First-principles data

We ran RPBE on In migration along the Σ5 (310)[001] symmetric tilt grain boundary in fcc Cu (remark: the same calculation in r2SCAN missed its lab check) and found that its migration barrier of the pair of substitutional In and a vacancy on Cu sites (along [001]) is 1.26 eV, its migration barrier of the pair of substitutional In and a vacancy on Cu sites (along [1-30]) is 1.28 eV, its migration barrier of the In interstitial or interstitialcy (along [001]) is 1.13 eV and its migration barrier of the In interstitial or interstitialcy (along [1-30]) is 1.23 eV.